Simulation summary

At the r2SCAN, for the best-conducting or the mean polarisation level, N2NaW (P63/mmc) shows a lowest plasmon energy for the electric field along the most conductive direction or averaged over directions of 1.26 eV.